YScMn3FeGe4 (Pmm2), (001) surface; r²SCAN; surface energy 1.22 J/m2
MoSn15Ni16O48 (P1); r²SCAN+U; shear modulus 82 GPa; Young's modulus 215 GPa
Na2CuP (Cmcm); DD-r²SCANH with spin-orbit coupling; excess of the least direct gap over the band gap by DD-r2SCANH 0.19 eV
Al2GeO6H2 (Pna2_1); r²SCAN; density 3.99 g/cm³; cohesive energy 5.29 eV/atom
Y2BiO2 (I4/mmm); r²SCAN; density 6.89 g/cm³; energy above competing phases -62 meV/atom; cohesive energy 6.18 eV/atom; states at Fermi level 0.12 per eV per atom
BaScO3 (Pm-3m), (100) surface; r²SCAN; surface energy 0.92 J/m2
SnZnCu2S4 (I-42m), silver substituting for copper; the study of a defect (r²SCAN, against HSE06's band edges); defect's formation energy in mid-gap, under the growth that favours it 0.22 eV
LaSi2P6 (Cmc2_1); DD-r²SCANH with r²SCAN's spin-orbit coupling; calculated band gap 1.48 eV
Hf5Si3N(10-10) surface (P6_3/mcm); r²SCAN; surface energy 2.17 J/m2
SnAu2Sc2 (P4/mbm); r²SCAN+rVV10; calculated band gap 0.00 eV
IrHf6N4 (Cmcm); r²SCAN; density 14.47 g/cm³; energy above competing phases 33 meV/atom; cohesive energy 7.47 eV/atom; states at Fermi level 0.33 per eV per atom
Ti5MgO10 (P2_1); r²SCAN+U; largest atomic moment 0.63 μB; magnetisation 0.00 T
ordered K1.5Na0.5WO4(010) surface (C2/c); band alignment in G0W0 (on r²SCAN's bands) (remark: about 0.5 eV less on a face of like energy); ionisation energy by G0W0 8.88 eV; electron affinity by G0W0 at the most stable face 1.05 eV
KTlC4N4 (I4_1/a); HSE06; calculated least direct gap 7.30 eV; calculated band gap with spin-orbit coupling 7.18 eV
ordered ZnTe0.5S0.5 (Cm); an optimally tuned hybrid (PBE-based); tuned share of exact exchange at short range 35.4 %; spread of the Wannier function that it's tuned on 3.40 Å²
orthorhombic Ni3As2O8; r²SCAN+U (remark: the magnetic order is undecided); largest atomic moment 1.71 μB; magnetisation 0.17 T; lead of parallel spins over the best other order -4 meV per magnetic atom